At the r2SCAN-D4//ωB97X-D3(BJ) level, the gas-phase dissociative ionization e⁻ + V(SMe)4 → V(SMe)3 + SMe⁺ (rearranged) + 2 e⁻ (remark: not checked against measurements) shows a thermochemical threshold energy at 0 K of 10.89 eV.